Computed values

* TaCoGe2 (space group P4/nmm, no. 129): DFT-PBEsol (remark: without LO-TO splitting) highest-frequency Γ mode without LO–TO splitting 319 1/cm